{"formula": "amorphous In-Ga-Zn oxide (In:Ga:Zn = 4:2:3)", "case": "O atom (bonded to 2 In and 2 Zn; 3.32 Å from the defect) at an O vacancy holding one H (charge -1; as H on metal; the missing O was bonded to 1 In, 1 Ga and 1 Zn; nearest metals Ga at 1.4 Å, In at 1.8 Å, Zn at 2.2 Å, In at 3.2 Å and Zn at 3.3 Å)", "xc": "HSE06 on r²SCAN geometries", "remark": "such values missed their lab check; a learned potential made the glass; it may ionize in a larger cell; metals trap two of the electrons, and in HSE06 such forms are almost never as stable as charge +1", "electric quadrupole coupling constant C_Q of the O-17 nucleus [MHz]": 2.36}
{"formula": "copper dialuminide", "sg": "I4/mcm", "case": "randomly distributed substitutional Al on Cu sites, 9% of Cu sites, equivalent to 2.9 per 100 total lattice sites", "xc": "DFT-PBEsol", "root-mean-square displacement of atoms from their ideal lattice positions [Å]": 0.06, "largest principal strain against the perfect crystal at equal volume (in any cell, uncertain by up to 2 points) [%]": 0.6}
{"formula": "interstitial molecular O2 in amorphous In-Ga-Zn-O with In:Ga:Zn of 1:3:2", "case": "site: beside a void, form at q = 0: triplet O2, metal bonds: none on either O", "xc": "HISS", "remark": "a learned potential made the glass; not checked against measurements, and a related check on crystals missed; one site in one model", "effective electron correlation energy (U) [eV]": -0.05}
{"formula": "clean rutile SnO2(110) surface", "case": "ligand transfer O* + SO2Cl2 → O-SO2Cl* + Cl*, which hands Cl to a top Sn atom (originally bonded to 5 O), periodic surface cell, 1.29 nm² in area", "xc": "rev-vdW-DF2//r²SCAN+rVV10", "remark": "not checked against measurements; sensitive to the slab's thickness", "E_ads before reaction (negative = bound) [eV]": -0.89, "reaction energy ΔEr from the isolated reactants to the product [eV]": -1.99, "ΔE (separated reactants → product, best site) [eV]": -2.42}
{"formula": "O-site N dopant in amorphous InGaZnO (In/Ga/Zn = 2/1/2)", "case": "original O-site coordination: 1 Ga + 3 Zn at 1.90, 2.05, 2.05 and 2.05 Å, respectively", "xc": "DD-PBE0", "remark": "a learned potential made the glass; not checked against measurements, and a related check on crystals missed; one site in one model", "(+/-) thermodynamic transition level below the conduction band edge [eV]": 0.44, "(+/-) thermodynamic transition level above the valence band edge [eV]": 2.66}
{"formula": "cubic zirconium nitride", "case": "Sb_Zr", "xc": "DFT-r2SCAN", "remark": "not checked against measurements", "V_rel [Å3]": 5.4, "slope of the defect formation energy versus biaxial strain in the (001) plane (tensile positive) [meV/%]": -140, "slope of defect formation energy vs. axial tensile strain, uniaxial stress in the [100] direction [meV/%]": -58}
{"formula": "the gas-phase reaction In(NEtMe)3 + H2S → In(NEtMe)2(SH) + HNEtMe", "xc": "ωB97M(2)//ωB97M-V", "remark": "not checked against measurements; the reactants first form a complex; the barrier from the reactants' complex may be much higher", "ΔH^‡ at 298 K for one step, referenced to isolated reactants [kJ mol⁻¹]": -31.0}
{"formula": "gaseous LaO", "case": "name: lanthanum monoxide", "xc": "PBE0-D3(BJ)//ωB97X-D3(BJ)", "remark": "not checked against measurements; the ion may have a lower form", "EA_adiab [eV]": 0.89, "vertical detachment energy of the anion [eV]": 0.99}
{"formula": "the reaction CHNH2* → NH2* + CH* on Al/Ni-terminated NiAl(110)", "xc": "optB88-vdW//rev-vdW-DF2", "remark": "the same calculation in rev-vdW-DF2 missed its lab check", "ETS − EIS, with the adsorbed reactant as initial state [eV]": 0.92}
{"formula": "the aqueous cleavage of the Si-O bond of Si(OH)3-OPO(OH)2 (a cluster model of phosphosilicate glass) by water", "case": "3 further explicit waters, in pure water, associative path", "xc": "DLPNO-CCSD(T)/CBS//B3LYP-D4 plus ωB97M-V/SMD solvation", "remark": "this method missed its lab check; in ωB97M-V/SMD it lies below a neighboring minimum, so is no barrier from that side", "Gibbs free energy of the first transition state (Si-O bond formation) relative to the separated reactants at 25 °C [kJ mol⁻¹]": 15.3}
{"formula": "AlMe2Cl adsorbed on α-cristobalite SiO2(101) with 4.9 OCH3 per nm²", "case": "not dissociated, surface concentration 0.61E14 cm-2", "xc": "RPA@PBEsol//r²SCAN+rVV10", "remark": "not checked against measurements; distant slab atoms move, so it may depend on the cell's size; counts from the monomer, though the vapour can be largely dimers; at best metastable, as a reacted form is lower in r2SCAN+rVV10", "adsorption energy E_ads (negative = exothermic) [eV]": -1.04}
{"formula": "bare Mo(110)", "case": "reaction Mo(PhEt)2 → C16H19Mo* + H* (by C-H scission; Mo(PhEt)2 = bis(ethylbenzene)molybdenum) at a full inhibitor layer of bis(dimethylamino)dimethylsilane (bound by SiMe2(NMe2)2 → SiC6H17N2* + ½ H2; 2.0 per nm²), 1.54 nm² cell", "xc": "optB88-vdW//r²SCAN+rVV10", "remark": "not checked against measurements; a structure isn't fully relaxed; the inhibitors move aside, over an unknown barrier", "apparent barrier (transition state vs. separated reactants) [eV]": 0.52, "ETS(inhibited) − ETS(uninhibited), each at its best site [eV]": 3.38, "energy of the adsorbed products relative to the separated reactants [eV]": -0.50}